Computed values

Compound; Symmetry; Theory; Remark; Formation energy [eV/atom]
ordered MoS0.5Se1.5; P3m1; PBE; doubtful: it includes the strain energy of another functional's geometry; -0.70
W3Co3SnGeSi2; Pm; r2SCAN; doubtful: it includes the strain energy of another functional's geometry; 0.11